{"compound": "rhombohedral TiWRe2", "space_group": "No. 166", "method": "DFT-PBEsol", "magnetic moment [μB per atom]": 0.00}
{"compound": "Y2InN3", "space_group": "Immm", "method": "DFT (r2SCAN)", "magnetic moment [μB per atom]": 0.00}